First-principles data

formula, symmetry, theory, volume [Å^3/atom]
TiPdCuIn, F-43m, AM05, 15.5
YGaOSe₂, "P4/nmm, tetragonal", DFT-PBEsol, 19.0